When C3H2S3 (P1) is calculated with rev-vdW-DF2, the E_f is 0.1 eV/atom.
When MnCoAs (P4/nmm) is calculated with PBE, the E_f is -0.2 eV/atom.